First-principles data

## Eu3Sb4S9 (space group Pnma)
r2SCAN results
magnetization M: 1.30 μB/atom

## spinel MnFe2O4 (space group Fd-3m)
HSE06+D3 results
remark: D3 may have made this false
magnetization M: 0.71 μB/atom
experimental value: saturation moment per atom 0.657 μB (spinel)